Computed values

| compound | symmetry | system | theory | remark | magnetic moment [μB/atom] |
|---|---|---|---|---|---|
| orthorhombic Fe5PdNi6 | #65 | uniaxial [100] strain of -3% | r2SCAN meta-GGA | - | 1.56 |
| tetragonal USbBi | #129 | - | r2SCAN meta-GGA | doubtful: the cells may be in different spin or electronic states, so their differences needn't come from the stated change | 0.71 |
| rhombohedral V4IrNi3 | #166 | at 3 GPa | r2SCAN meta-GGA | doubtful | 0.30 |
| cubic TiFe4Zn | #216 | - | DFT (PBEsol) | doubtful | 0.94 |
| rhombohedral V3Cr2C2N3 | #160 | - | LDA (VWN) | - | 0.39 |
| orthorhombic Sr2Fe3O3S2 | #55 | - | DFT (PBEsol) | - | 1.07 |
| Li2NiBr5 | Cm | -0.8% biaxial strain in the (010) plane | r2SCAN meta-GGA | - | 0.00 |
| orthorhombic CrMoPt2Ni12 | #65 | under +3% shear between [001] and [010] | r2SCAN meta-GGA | doubtful: the run may have ended in a false, metastable or unconverged electronic or spin state | 0.38 |
| cubic ZrMnIrSn | #216 | constrained to the TiMnIrSn lattice | optB88-vdW+SOC | - | 0.00 |
| triclinic MoFe3B4 | #2 | - | r2SCAN meta-GGA | - | 0.92 |
| Cs2LiRuC6N6 | Fm-3m | - | r2SCAN meta-GGA | - | 0.06 |
| rhombohedral Sc3Fe2Co6Ni | #166 | - | DFT (PBEsol) | - | 0.82 |